DFT results

Crystal; Case; Theory; Remark; Result
a-InZnO (In:Zn = 5:1); O atom (bonded to 4 In at 2.13 to 2.23 Å), defect-free, quenched sample 5; r²SCAN with semicore states; "such values missed their lab check; a learned potential made the glass"; ¹⁷O quadrupolar coupling constant C_Q 2.06 MHz
amorphous In-Ga oxide (In:Ga = 3:1); O atom (bonded to 2 In and 1 Ga at 1.83 to 2.15 Å), defect-free, quenched sample 5; r²SCAN with semicore states; "such values missed their lab check; a learned potential made the glass"; ¹⁷O quadrupolar coupling constant C_Q 5.42 MHz
a-GaZnO (Ga:Zn = 1:5); "O atom (bonded to 1 Ga and 3 Zn; 2.72 Å from the defect) at an O vacancy holding one H (charge -1; as H on metal; the missing O was bonded to 1 Ga and 3 Zn; nearest metals Zn at 1.6 Å, Zn at 2.2 Å, Zn at 2.2 Å, Ga at 2.3 Å and Zn at 3.3 Å)"; HSE06 on r²SCAN geometries; "such values missed their lab check; a learned potential made the glass; it may ionize in a larger cell; metals trap two of the electrons, and in HSE06 such forms are almost never as stable as charge +1; the sign means little, as η is near 1"; ¹⁷O quadrupolar coupling constant C_Q -3.25 MHz
amorphous In-Zn oxide (In:Zn = 1:2); "O atom (bonded to 1 In and 3 Zn; 3.35 Å from the defect) at interstitial H (charge +1; as a hydroxyl; nearest metals Zn at 2.4 Å, Zn at 2.4 Å, Zn at 2.5 Å, Zn at 2.6 Å and In at 2.8 Å)"; HSE06 on r²SCAN geometries; "such values missed their lab check; a learned potential made the glass; the sign means little, as η is near 1"; ¹⁷O quadrupolar coupling constant C_Q -2.24 MHz
a-InGaO (In:Ga = 1:5); "O atom (neighbours Ga at 1.85 Å (which has 5 O), Ga at 1.86 Å (3 O), Ga at 1.88 Å (5 O); 2.91 Å from the defect) at interstitial H (charge -1; as H on metal; nearest metals Ga at 1.5 Å, Ga at 2.2 Å, Ga at 2.6 Å, Ga at 3.2 Å and Ga at 3.3 Å)"; LAK on r²SCAN geometries; "such values missed their lab check; a learned potential made the glass; usually not the lowest form at this charge"; "¹⁷O quadrupolar coupling constant C_Q 4.98 MHz; quadrupolar asymmetry parameter η_Q 0.10"
a-InZnO (In:Zn = 1:1); "O atom (bonded to 3 In and 1 Zn; 3.62 Å from the defect) at an O vacancy (charge 0; the missing O was bonded to 1 In and 3 Zn; nearest metals In at 1.9 Å, Zn at 2.0 Å, Zn at 2.3 Å, Zn at 2.4 Å and In at 2.9 Å)"; r2SCAN; "such values missed their lab check; a learned potential made the glass; it may ionize in a larger cell"; "¹⁷O quadrupolar coupling constant C_Q 2.63 MHz; quadrupolar asymmetry parameter η_Q 0.36"
a-GaZnO (Ga:Zn = 5:1); "O atom (bonded to 2 Ga and 2 Zn; 3.90 Å from the defect) at an O vacancy (charge 0; the missing O was bonded to 3 Ga; nearest metals Ga at 1.3 Å, Ga at 1.4 Å, Ga at 3.0 Å, Ga at 3.2 Å and Ga at 3.5 Å)"; HSE06 on r²SCAN geometries; "such values missed their lab check; a learned potential made the glass; includes a lasting rearrangement of the glass"; ¹⁷O quadrupolar coupling constant C_Q 4.57 MHz
amorphous In-Ga-Zn oxide (In:Ga:Zn = 3:2:1); O atom (bonded to 1 In and 3 Zn at 1.95 to 2.25 Å), defect-free, quenched sample 7; LAK on r²SCAN geometries; "such values missed their lab check; a learned potential made the glass; the sign means little, as η is near 1"; ¹⁷O quadrupolar coupling constant C_Q -1.98 MHz
a-InGaO (In:Ga = 1:2); "O atom (bonded to 1 In and 3 Ga; 2.57 Å from the defect) at an O vacancy (charge 0; the missing O was bonded to 1 In and 2 Ga; nearest metals Ga at 1.2 Å, In at 2.2 Å, Ga at 2.6 Å, Ga at 2.8 Å and Ga at 3.5 Å)"; HSE06 on r²SCAN geometries; "such values missed their lab check; a learned potential made the glass"; ¹⁷O quadrupolar coupling constant C_Q 2.61 MHz
glassy Ga2O3; "O atom (neighbours Ga at 1.84 Å (which has 4 O), Ga at 1.89 Å (5 O), Ga at 1.97 Å (5 O); H at 2.25 Å; 2.24 Å from the defect) at interstitial H (charge -1; as H on metal; nearest metals Ga at 1.5 Å, Ga at 2.4 Å, Ga at 3.1 Å, Ga at 3.2 Å and Ga at 3.3 Å)"; r2SCAN; "such values missed their lab check; a learned potential made the glass; usually not the lowest form at this charge"; "¹⁷O quadrupolar coupling constant C_Q 4.80 MHz; quadrupolar asymmetry parameter η_Q 0.51"
a-GaZnO (Ga:Zn = 1:1); "O atom (bonded to 3 Ga; to 2 Ga without the defect; 2.61 Å from the defect) at interstitial H (charge -1; as H on metal; nearest metals Ga at 1.5 Å, Zn at 2.1 Å, Ga at 2.7 Å, Zn at 2.9 Å and Ga at 3.1 Å)"; r2SCAN; "such values missed their lab check; a learned potential made the glass; usually not the lowest form at this charge; the sign means little, as η is near 1"; "¹⁷O quadrupolar coupling constant C_Q 3.23 MHz; quadrupolar asymmetry parameter η_Q 0.97"
a-InGaO (In:Ga = 2:1); "O atom (bonded to 3 In and 1 Ga; 3.05 Å from the defect) at an O vacancy (charge 0; the missing O was bonded to 2 In and 2 Ga; nearest metals Ga at 1.6 Å, In at 2.1 Å, Ga at 2.2 Å, In at 2.4 Å and Ga at 3.4 Å)"; r2SCAN; "such values missed their lab check; a learned potential made the glass; the structure isn't a minimum in HSE06; the sign means little, as η is near 1"; "¹⁷O quadrupolar coupling constant C_Q -2.84 MHz; quadrupolar asymmetry parameter η_Q 0.93"
amorphous In-Ga-Zn oxide (In:Ga:Zn = 1:2:1); "O atom (bonded to 1 In, 2 Ga and 1 Zn; 3.01 Å from the defect) at an O vacancy holding one H (charge +1; as H on metal; the missing O was bonded to 1 In and 2 Ga; nearest metals Ga at 1.9 Å, In at 2.1 Å, Ga at 2.4 Å, Zn at 2.8 Å and In at 3.6 Å)"; LAK on r²SCAN geometries; "such values missed their lab check; a learned potential made the glass"; ¹⁷O quadrupolar coupling constant C_Q -1.94 MHz
a-GaZnO (Ga:Zn = 1:2); O atom (bonded to 2 Ga and 1 Zn at 1.85 to 1.93 Å), defect-free, quenched sample 6; LAK on r²SCAN geometries; "such values missed their lab check; a learned potential made the glass"; ¹⁷O quadrupolar coupling constant C_Q 2.46 MHz
a-InGaZnO (In:Ga:Zn = 2:3:1); "O atom (bonded to 1 In and 2 Ga; 3.80 Å from the defect) at an O vacancy (charge +2; the missing O was bonded to 1 In, 1 Ga and 1 Zn; nearest metals Zn at 1.7 Å, Ga at 1.9 Å, In at 2.3 Å, Ga at 3.5 Å and Ga at 3.8 Å)"; r2SCAN; "such values missed their lab check; a learned potential made the glass; the sign means little, as η is near 1"; "¹⁷O quadrupolar coupling constant C_Q -5.53 MHz; quadrupolar asymmetry parameter η_Q 0.94"
glassy InGaZnO4; "O atom (bonded to 1 In and 2 Ga; 2.92 Å from the defect) at an O vacancy holding one H (charge -1; as H on metal; the missing O was bonded to 1 Ga and 3 Zn; nearest metals Zn at 1.6 Å, Zn at 1.8 Å, Ga at 1.9 Å, Zn at 2.0 Å and In at 3.4 Å)"; LAK on r²SCAN geometries; "such values missed their lab check; a learned potential made the glass; metals trap two of the electrons, and in HSE06 such forms are almost never as stable as charge +1"; ¹⁷O quadrupolar coupling constant C_Q 5.14 MHz
a-InGaZnO (In:Ga:Zn = 1:1:2); "O atom (bonded to 2 Ga and 2 Zn; 3.76 Å from the defect) at an O vacancy with one H 4.8 Å away (charge -1; as H on metal; the missing O was bonded to 1 In and 2 Zn; the metals nearest to the vacant site are In at 1.4 Å, Zn at 2.0 Å, Zn at 2.5 Å, Zn at 3.1 Å and Zn at 3.3 Å)"; HSE06 on r²SCAN geometries; "such values missed their lab check; a learned potential made the glass; metals trap two of the electrons, and in HSE06 such forms are almost never as stable as charge +1"; ¹⁷O quadrupolar coupling constant C_Q 3.29 MHz
a-InZnO (In:Zn = 2:1); "O atom (bonded to 4 In; 3.13 Å from the defect) at an O vacancy (charge 0; the missing O was bonded to 3 In; nearest metals In at 1.3 Å, In at 1.7 Å, In at 3.4 Å, Zn at 3.5 Å and In at 3.5 Å)"; r2SCAN; "such values missed their lab check; a learned potential made the glass; the structure isn't a minimum in HSE06; it may ionize in a larger cell; includes a lasting rearrangement of the glass"; "¹⁷O quadrupolar coupling constant C_Q 2.49 MHz; quadrupolar asymmetry parameter η_Q 0.55"
a-InGaZnO (In:Ga:Zn = 1:4:1); "O atom (bonded to 1 In, 1 Ga and 1 Zn; 3.39 Å from the defect) at interstitial H (charge -1; as a hydroxyl; nearest metals Ga at 2.4 Å, In at 2.4 Å, Ga at 2.5 Å, Zn at 2.6 Å and Ga at 2.7 Å)"; LAK on r²SCAN geometries; "such values missed their lab check; a learned potential made the glass; metals trap two of the electrons, and in HSE06 such forms are almost never as stable as charge +1"; ¹⁷O quadrupolar coupling constant C_Q 4.48 MHz
amorphous In-Ga-Zn oxide (In:Ga:Zn = 5:1:3); "O atom (bonded to 2 Ga and 1 Zn; 3.70 Å from the defect) at interstitial H (charge -1; as a hydroxyl; nearest metals Zn at 2.6 Å, In at 2.6 Å, Ga at 2.6 Å, Zn at 2.6 Å and Ga at 2.7 Å)"; r2SCAN; "such values missed their lab check; a learned potential made the glass; it may ionize in a larger cell; metals trap two of the electrons, and in HSE06 such forms are almost never as stable as charge +1; includes a lasting rearrangement of the glass"; "¹⁷O quadrupolar coupling constant C_Q 3.32 MHz; quadrupolar asymmetry parameter η_Q 0.61"
a-InGaZnO (In:Ga:Zn = 3:1:1); "O atom (bonded to 2 In and 2 Zn; 2.75 Å from the defect) at interstitial H (charge -1; as H on metal; nearest metals Zn at 1.6 Å, In at 1.9 Å, In at 3.0 Å, In at 3.4 Å and In at 3.5 Å)"; r2SCAN; "such values missed their lab check; a learned potential made the glass; usually not the lowest form at this charge"; "¹⁷O quadrupolar coupling constant C_Q 2.05 MHz; quadrupolar asymmetry parameter η_Q 0.56"
a-InGaZnO (In:Ga:Zn = 1:3:6); "O atom (bonded to 2 Ga and 1 Zn; to 2 Ga and 2 Zn without the defect; 2.41 Å from the defect) at an O vacancy holding one H (charge -1; as H on metal; the missing O was bonded to 1 Ga and 3 Zn; nearest metals Zn at 1.9 Å, Zn at 2.0 Å, Ga at 2.1 Å, Zn at 2.7 Å and Ga at 2.8 Å)"; LAK on r²SCAN geometries; "such values missed their lab check; a learned potential made the glass; metals trap two of the electrons, and in HSE06 such forms are almost never as stable as charge +1"; ¹⁷O quadrupolar coupling constant C_Q -3.37 MHz
a-GaZnO (Ga:Zn = 2:1); O atom (bonded to 2 Ga and 2 Zn at 1.88 to 2.24 Å), defect-free, quenched sample 6; LAK on r²SCAN geometries; "such values missed their lab check; a learned potential made the glass"; ¹⁷O quadrupolar coupling constant C_Q -2.70 MHz
a-InGaZnO (In:Ga:Zn = 5:1:6); "O atom (bonded to 1 In and 3 Zn; 2.73 Å from the defect) at an O vacancy holding two H (charge 0; as two H on metals; the missing O was bonded to 4 Zn; nearest metals Zn at 1.9 Å, Zn at 1.9 Å, Zn at 1.9 Å, Zn at 2.2 Å and Ga at 3.5 Å)"; LAK on r²SCAN geometries; "such values missed their lab check; a learned potential made the glass; the sign means little, as η is near 1"; ¹⁷O quadrupolar coupling constant C_Q -2.42 MHz
amorphous In-Ga-Zn oxide (In:Ga:Zn = 2:1:3); O atom (bonded to 2 In and 2 Zn at 2.00 to 2.19 Å), defect-free, quenched sample 7; LAK on r²SCAN geometries; "such values missed their lab check; a learned potential made the glass"; ¹⁷O quadrupolar coupling constant C_Q -2.87 MHz
a-InZnO (In:Zn = 1:3); "O atom (bonded to 1 In and 3 Zn; 2.66 Å from the defect) at an O vacancy with one H 3.9 Å away (charge -1; as H on metal; the missing O was bonded to 1 In and 3 Zn; the metals nearest to the vacant site are Zn at 1.5 Å, Zn at 1.7 Å, Zn at 1.8 Å, Zn at 2.6 Å and Zn at 2.9 Å)"; LAK on r²SCAN geometries; "such values missed their lab check; a learned potential made the glass; metals trap two of the electrons, and in HSE06 such forms are almost never as stable as charge +1"; ¹⁷O quadrupolar coupling constant C_Q -2.43 MHz
a-InGaZnO (In:Ga:Zn = 10:1:1); O atom (bonded to 2 In and 1 Ga at 1.80 to 2.12 Å), defect-free, quenched sample 6; LAK on r²SCAN geometries; "such values missed their lab check; a learned potential made the glass"; ¹⁷O quadrupolar coupling constant C_Q 4.44 MHz
a-InGaZnO (In:Ga:Zn = 2:1:2); "O atom (bonded to 1 In, 1 Ga and 1 Zn; to 2 Ga and 1 Zn without the defect; 2.23 Å from the defect) at interstitial H (charge -1; as H on metal; nearest metals Ga at 1.6 Å, Ga at 1.9 Å, Zn at 3.1 Å, In at 3.1 Å and Ga at 3.4 Å)"; HSE06 on r²SCAN geometries; "such values missed their lab check; a learned potential made the glass; usually not the lowest form at this charge; includes a lasting rearrangement of the glass"; ¹⁷O quadrupolar coupling constant C_Q 5.38 MHz